Computed values

Q: What does DFT-r2SCAN give for LiNbOsSi (space group F-43m)?
A: The hole eff. mass (directional harmonic avg.) is 0.472 m_0.

Q: What does DFT-PBEsol give for AlCuMg2S4 (space group I-4) (remark: doubtful)?
A: The hole eff. mass (directional harmonic avg.) is 0.951 m_0.

Q: What does r2SCAN+rVV10 give for HfPt2Se5Te (space group Cm)?
A: The hole eff. mass (directional harmonic avg.) is 0.712 m_0.

Q: What does DFT (LDA) give for Ga4Ge3O14Si (space group R-3m) (remark: doubtful)?
A: The hole eff. mass (directional harmonic avg.) is 1.304 m_0.

Q: What does DFT-PBEsol give for Ga2CS (space group P-4m2) (remark: doubtful: the gap is so narrow that the bands may be inverted)?
A: The hole eff. mass (directional harmonic avg.) is 0.315 m_0.

Q: What does DFT-PBEsol give for AuCuO4Rb2 (space group Amm2) (remark: doubtful)?
A: The hole eff. mass (directional harmonic avg.) is 2.082 m_0.

Q: What does DFT-r2SCAN give for Ag2GeS2Se2Sr (space group C2)?
A: The hole eff. mass (directional harmonic avg.) is 0.392 m_0.

Q: What does DFT-r2SCAN give for Ge2Pt3SiTi3 (space group P3m1)?
A: The hole eff. mass (directional harmonic avg.) is 0.642 m_0.

Q: What does HLE16 give for PbMg2CdZn2Se6 (space group Cm) (remark: doubtful)?
A: The hole eff. mass (directional harmonic avg.) is 2.160 m_0.

Q: What does DFT-r2SCAN give for HgLi2S2Se2Si (space group C2)?
A: The hole eff. mass (directional harmonic avg.) is 1.304 m_0.

Task: estimate the r2SCAN+D3(BJ) result for Br6In2Ra (space group R3) (remark: doubtful).
Answer: hole eff. mass (directional harmonic avg.) 2.845 m_0

Q: What does DFT-r2SCAN give for Ag2MgS4Ti (space group I-42m)?
A: The hole eff. mass (directional harmonic avg.) is 1.994 m_0.

Task: estimate the DFT-r2SCAN result for Ca4Se2BrCl3 (space group Cm).
Answer: hole eff. mass (directional harmonic avg.) 0.859 m_0

Q: What does rSCAN give for AsPSnZn (space group R3m) (remark: doubtful: the gap is so narrow that the bands may be inverted)?
A: The hole eff. mass (directional harmonic avg.) is 0.112 m_0.

Task: estimate the EV93 result for In2TeS4 (space group I4/m).
Answer: hole eff. mass (directional harmonic avg.) 2.590 m_0

Q: What does PBEsol+U give for Cs3O2PS2 (space group Imm2)?
A: The hole eff. mass (directional harmonic avg.) is 1.387 m_0.

Task: estimate the r2SCAN+D3(BJ)-ATM result for GeMg6O8 (space group Fm-3m).
Answer: hole eff. mass (directional harmonic avg.) 1.207 m_0

Task: estimate the r2SCAN+D3(BJ)-ATM result for AgNaRb2Se4Ti (space group C222).
Answer: hole eff. mass (directional harmonic avg.) 0.912 m_0 and highest Gamma-point phonon wavenumber of the calculated cell 333.8 1/cm

Q: What does DFT-PBEsol give for AlLiO4Si (space group I-4) (remark: doubtful)?
A: The hole eff. mass (directional harmonic avg.) is 5.427 m_0.

Q: What does r2SCAN+rVV10 give for Ba6MgSe8Zn (space group R32)?
A: The hole eff. mass (directional harmonic avg.) is 0.612 m_0.

Task: estimate the DFT-PBEsol result for FLaTe (space group P63/mmc).
Answer: hole eff. mass (directional harmonic avg.) 0.365 m_0, G_Hill 41.05 GPa, isotropic Young's modulus in the Voigt–Reuss–Hill (VRH) scheme 104.2 GPa, C11 137.5 GPa and C12 65.02 GPa

Q: What does TASK give for BiO10TaV2 (space group Amm2) (remark: doubtful)?
A: The hole eff. mass (directional harmonic avg.) is 0.808 m_0.

Task: estimate the v2-sregTM result for K2LiNaSSe (space group Pmm2) (remark: doubtful).
Answer: hole eff. mass (directional harmonic avg.) 1.391 m_0

Task: estimate the DFT-r2SCAN result for Ba2FO3Y (space group P4/nmm).
Answer: hole eff. mass (directional harmonic avg.) 1.206 m_0